First-principles data

a single Rh adatom on Ag(100) was studied in r²SCAN+rVV10, where its adatom–Ag bond length (shortest) at the lowest-barrier diffusion transition state equals 2.56 Å, its h_TS of the easiest hop (zero at the clean surface's outermost atom) equals 1.87 Å, its Bader charge at the saddle point of the lowest-barrier hop equals -0.04 e and its unsigned Hirshfeld spin moment of the adatom in the transition state for the easiest hop equals 1.39 μB.